HSE12s run on ScRhPtIn(100) surface (#119), 12.8 Å film (remark: doubtful: it includes the strain energy of another functional's geometry) finished: surface energy = 1.6 J/m²
DFT-LDA run on Hf3IrAu2Al3 (P-62m), (10-10) surface, 11.6 Å film (remark: doubtful: it includes the strain energy of another functional's geometry) finished: surface energy = 2.3 J/m²
HSE06 hybrid DFT run on V7Ru5 (Cmmm), (010) surface, 18.9 Å film (remark: doubtful: it includes the strain energy of another functional's geometry) finished: surface energy = 2.6 J/m²
PET-OMAD-S (machine-learned potential) run on Hg2Zn3Se3Te2 (Cm), (010) surface, 4.2 Å film finished: surface energy = 0.2 J/m²
DFT (PBEsol) run on SrRu2Ge2(010) surface (#70), 7.8 Å film finished: surface energy = 1.7 J/m²
MACE-MPA-0 (machine-learned potential) run on Hf4C3(10-11) surface (#166), 11.3 Å film finished: surface energy = 2.9 J/m²
HISS run on Ba2Cu3O5(010) surface (#71), 5.9 Å film (remark: doubtful: it includes the strain energy of another functional's geometry) finished: surface energy = 0.8 J/m²
r2SCAN meta-GGA run on Mg2MnGaN4(010) surface (#31), 11.4 Å film finished: surface energy = 1.4 J/m²
DFT-LDA run on Ta4Rh(110) surface (#87), 10.1 Å film (remark: doubtful: it includes the strain energy of another functional's geometry) finished: surface energy = 4.0 J/m²
SevenNet-0 (machine-learned potential) run on YScAu2Ga2(11-20) surface (#164), 4.4 Å film finished: surface energy = 1.1 J/m²
r2SCAN meta-GGA run on NaNiO2 (sodium nickelate) (#59), (010) slab, 4.5 Å film finished: surface energy = 0.5 J/m²
DFT-LDA run on Ge3C (R-3m), (11-20) surface, 7.3 Å film (remark: doubtful: it includes the strain energy of another functional's geometry) finished: surface energy = 1.0 J/m²
PET-OMat-S (machine-learned potential) run on Sc6Ru5Sn(001) surface (#71), 20.3 Å film finished: surface energy = 1.9 J/m²
PET-OMat-S (machine-learned potential) run on Sc2IrAl(110) surface (#123), 11.6 Å film finished: surface energy = 1.3 J/m²
optB88-vdW run on HfGe(001) surface (#225), 16.1 Å film finished: surface energy = 1.1 J/m²
HISS+SOC run on HgSnBi2(110) surface (#225), 10.8 Å film (remark: doubtful: it includes the strain energy of another functional's geometry) finished: surface energy = 0.2 J/m²